Within r²SCAN+rVV10, the etch step (*Ge)(*Si)(*SiH)GeH + H(g) → (*Ge)(*SiH)GeH2 + *Si• (H• breaking the Ge-Si back bond, from the Ge side) on H/Si0.5Ge0.5(100)-(2×1) at a coverage of one H on each dimer atom (at a site with one Ge that starts bonded to H at 1.54, Si at 2.40, Si at 2.46 and Ge at 2.44 Å, whose 2.40 Å bond breaks, 1.22 nm² cell) (remark: not checked against measurements; one random arrangement of the alloy) is found to have a ΔE_rxn from isolated reactants to product of -0.89 eV. Within r²SCAN, an O atom (bonded to 2 In and 2 Zn; 3.47 Å from the defect) at an O vacancy holding one H (charge +1; as H on metal; the missing O was bonded to 1 In and 3 Zn; nearest metals Zn at 1.9 Å, Zn at 1.9 Å, In at 2.4 Å, Zn at 2.8 Å and In at 3.0 Å) in amorphous In-Zn oxide (In:Zn = 1:2) (remark: not checked against measurements; a learned potential made the glass; includes a lasting rearrangement of the glass; without the cell's charged background, about 0.2 eV higher per unit of positive charge; with the core hole its sign may differ) is found to have an initial-state oxygen 1s core-electron binding energy minus its mean value in the film without defects of 0.01 eV and an O 1s binding energy shift in the initial-state approximation, relative to the same atom without the defect of -0.04 eV.